Compound	Space group	System	Method	Remark	Result
Y6CoSn2	P31m	-	HSE	doubtful: the average over energy may be far from the value at the Fermi level itself, and can even change the other way	DOS within ~0.4 eV of EF 0.862 states/eV per atom
Ag3TiF7	R3m	substitutional bismuth on the titanium site (Bi_{Ti}), 1 out of 4	optB88-vdW	-	total spin magnetic moment of the cell 0.988 μ_B; maximum local spin moment 0.109 μ_B
famatinite (Cu3SbS4)	-	substitutional tin on the copper site (Sn_{Cu}) (site 2 of 2), 1 out of 12	r²SCAN	-	length of lattice vector a 5.459 Å; unit cell dimension c 10.90 Å; average bond length at the dopant site (4 nearest neighbors) 2.448 Å; atomic volume change ΔΩ/Ω0 4.809 %
Rb2PdH2	I4/mmm	-	evGW0@PBEsol	-	calculated minimum direct band gap 2.259 eV
orthorhombic palladium diselenide	-	substitutional hafnium on the palladium site (Hf_{Pd}), 1 out of 8	GGA-PBEsol	doubtful: it includes the strain energy of another functional's geometry	substitution energy E_sub -1.48 eV
ZrSnS2Se2	Pmn21	sheet, 1 layer	DFT-LDA	-	VBM depth below vacuum 6.47 eV
NaCd2InS4	I-42m	neutral antisite indium on the sodium sublattice (In_{Na}), vs. pure elements, 32 atoms/cell	HSE	doubtful: it includes the strain energy of another functional's geometry	E_f 2.65 eV
Fe4Pt3Pd	P-1	-	PET-OMat-S (machine-learned potential)	-	mean atomic volume 13.9 A^3/atom
Sr3CaS4	P4/mmm	(110) surface, 14.7 Å film	GGA-PBEsol	-	E_vac − E_CBM 2.31 eV
Mn23C6	Fm-3m	substitutional copper on the manganese site (Cu_{Mn}) (12-fold site), 1 out of 23	r²SCAN	doubtful	length of lattice vector a 10.44 Å; average bond length at the dopant site (12 nearest neighbors) 2.488 Å; atomic volume change ΔΩ/Ω0 -2.181 %
InSb2Se	P-1	(100) surface, 8.0 Å film	BLYP	doubtful: it includes the strain energy of another functional's geometry	γ_surf 0.20 J/m2
Y2SiS	I4_1/amd	substitutional chlorine on the sulfur site (Cl_{S}), x_Cl = 6.25%	GGA-PBEsol	-	DOS within ~0.4 eV of EF 0.255 states/eV per atom
Ca3BiO6	R-3	neutral bismuth vacancy (V_{Bi}) (site 2 of 2), 40-atom host supercell	r2SCAN+rVV10	-	DOS within ~0.4 eV of EF 0.186 states/eV per atom
Ca3EuGe2As4	Cm	-	HSE	-	magnetic moment 0.70 μB per atom
Tl2MnSnTe4	I-42m	(100) facet, 12.6 Å slab	PBEsol+DMFT	not the ground state	largest paramagnetic-state d-shell local moment at long times 4.815 μ_B; instantaneous d-shell moment (maximum over sites) 4.835 μ_B
ScBiSe3	P2_1/m	(010) facet, 3.9 Å slab	WC	doubtful: it includes the strain energy of another functional's geometry	γ_surf 0.41 J/m2
Fe2Co5Ni5	C2/m	neutral antisite iron on the nickel sublattice (Fe_{Ni}) (next to 5 Co, 3 Fe and 4 Ni), 36-atom host supercell	r²SCAN	-	DOS within ~0.4 eV of EF 0.776 states/eV per atom; DOS spin polarization near EF -65.33 %; total spin magnetic moment of the cell 57.1 μ_B; maximum local spin moment 3.047 μ_B
Ti6Al2C	Fm-3m	(111) facet, 18.9 Å slab	GGA-PBEsol	-	work function 4.35 eV
CuAl7	P4/mmm	Li substituting for Cu, 1 in 4	GGA-PBEsol	-	substitution energy E_sub -0.05 eV
β-bismuth tetratitanate	-	substitutional vanadium on the titanium site (site 2 of 2), 1 out of 8	HSE	-	calculated gap between the highest occupied and lowest unoccupied levels 2.691 eV; total spin magnetic moment of the cell 1 μ_B; maximum local spin moment 0.760 μ_B
BaCaMnTe3	Cmcm	substitutional bismuth on the tellurium site (Bi_{Te}) (6-fold site), 1 out of 18	r2SCAN+rVV10	not the ground state; doubtful: it includes the strain energy of another functional's geometry	substitution energy E_sub 2.26 eV
face-centered cubic nickel	-	(111) facet, 12.0 Å slab	r²SCAN	-	magnetic moment 0.76 μB per atom
InAl4P4As	Imm2	(100) facet, 7.9 Å slab	GGA-PBEsol	-	E_vac − E_CBM 4.36 eV
Ti4Co5Ag	P4/mmm	(101) surface, 11.7 Å film	GGA-PBEsol	-	γ_surf 2.54 J/m2